DFT results

CsLaSe2 in No. 166
functional: AM05+U
theoretical minimum vertical band gap: 2.402 eV

VNbF6 in No. 139
functional: BEEF-vdW
magnetic moment per atom: 0.0 μB per atom

AuIr2Zr in No. 123, -1% uniaxial strain along [001]
functional: GGA-PBEsol
DOS within ~0.2 eV of E_F: 0.726 states/eV per atom
average electron speed at the Fermi level: 3.528 10⁵ m/s
E_strained − E_unstrained: 1.162 meV per atom
σ_uniaxial (tensile > 0): -2.390 GPa

Al2PtRu in No. 123
functional: vdW-DF
V/N: 15 Å3/atom

Hf2ScLiO6 in No. 146, on the lattice of LiScPb2O6
functional: HSE
electron band mass: 1.64 m0

Mn2FeS4 in No. 12
functional: GGA-PBEsol
lowest optical-branch frequency at the BZ center (negative for an imaginary mode): 70.10 cm⁻¹

Al2SeS in P2/m
functional: r²SCAN
orientationally averaged effective hole mass (harmonic average): 1.021 m0
Hill-averaged shear modulus G_H: 18.25 GPa
Young's modulus (Voigt–Reuss–Hill average): 47.19 GPa
polycrystalline Poisson's ratio ν (Hill average): 0.293
polycrystalline longitudinal sound velocity: 4.761 km s⁻¹

GaAlAg2STe3 in No. 1
functional: revTPSS
theoretical E_gap: 1.0 eV

Zr2Hf2S7Se in No. 156
functional: HSE12
electron band mass: 0.65 m0

Sr2CuWO6 (strontium copper tungstate) in No. 87
functional: r²SCAN
DOS within ~0.2 eV of E_F: 0.291 states/eV per atom

Cd8SeTe7 in No. 25
functional: r²SCAN
orientationally averaged effective hole mass (harmonic average): 0.210 m0
Hill-averaged shear modulus G_H: 14.19 GPa
Young's modulus (Voigt–Reuss–Hill average): 38.22 GPa
polycrystalline Poisson's ratio ν (Hill average): 0.346
polycrystalline longitudinal sound velocity: 3.270 km s⁻¹

Sn3Pd12Cr in No. 123
functional: r²SCAN
DOS within ~0.4 eV of E_F: 0.610 states/eV per atom
spin polarisation in the vicinity of the Fermi level: 31.92 %
maximum local spin moment: 3.375 μ_B

SrCuSe2 in Cmcm
functional: MVS
DOS within ~0.2 eV of E_F: 0.137 states/eV per atom

La2MnZnAs2S2 in P-4m2
functional: PBEsol+DMFT
maximum PM-phase persistent d-shell moment: 4.609 μ_B
largest instantaneous d-electron local moment: 4.655 μ_B

RuNi2Pt2Pd in I4mm
functional: HSE
theoretical E_gap: 0.0 eV

GaAlHf6N2 in No. 38
functional: SevenNet-0 (machine-learned potential)
Hill-averaged shear modulus G_H: 46.21 GPa
Young's modulus (Voigt–Reuss–Hill average): 124.6 GPa
polycrystalline Poisson's ratio ν (Hill average): 0.348
polycrystalline longitudinal sound velocity: 4.086 km s⁻¹
transverse sound velocity v_t of the polycrystalline aggregate: 1.974 km s⁻¹
θ_D from elastic constants: 258.2 K

Fe4As3PSe4 in No. 1, P1 order with 50% unlike pairs
functional: r²SCAN
theoretical E_gap: 0.5 eV

orthorhombic cadmium metatitanate in No. 62, +0.8% uniaxial strain along [001]
functional: r²SCAN
strong-absorption onset (α = 10 μm⁻¹): 3.003 eV
power reflection coefficient at 589 nm: 21.63 %
n at 589 nm: 2.739
589 nm extinction coefficient: 0.000
n at 193 nm: 1.815
193 nm extinction coefficient: 1.178

GaPd6Ba2As in No. 166, -1.5% uniaxial strain along [0001], other dimensions held
functional: r²SCAN
remark: doubtful: the average over energy may be far from the value at the Fermi level itself, and can even change the other way
DOS within ~0.2 eV of E_F: 0.280 states/eV per atom

NiPtHf2Si2 in No. 160
functional: r²SCAN
crystal density: 10.72 g/cm^3
mean nearest-neighbour distance: 2.511 Å
unit-cell parameter a: 4.180 Å
unit cell dimension c: 20.48 Å
average first-shell bond length around the Hf site: 2.714 Å

Mo2Lu2C3 in No. 12, -1.5% biaxial strain in the (001) plane
functional: r²SCAN
unit-cell parameter a: 11.05 Å
lattice constant b: 3.285 Å
unit cell dimension c: 5.642 Å
crystal density: 9.908 g/cm^3
mean nearest-neighbour distance: 2.129 Å
distance from lutetium to the closest atom in its first coordination shell: 2.351 Å

ZrHf4STe9 in No. 8
functional: HSE
DOS within ~0.4 eV of E_F: 0.138 states/eV per atom

Ca5Cd4Al in P4/mmm
functional: GGA-PBEsol
remark: doubtful
DOS within ~0.2 eV of E_F: 0.609 states/eV per atom

Ni4Se in P-421c
functional: GGA-PBEsol
ΔE_f: 0.0 eV atom⁻¹